Computed values

At the r²SCAN+U level, TiAlCa2O5 (No. 9) shows a field gradient Vzz (Al) of -2.51 ×10²¹ V/m², a field gradient's asymmetry (Al) of 0.33, a quadrupole coupling size (Al) of 8.89 MHz, a highest NQR line (Al) of 2.61 MHz, a field gradient Vzz (Ti) of 3.88 ×10²¹ V/m² and a field gradient's asymmetry (Ti) of 0.56.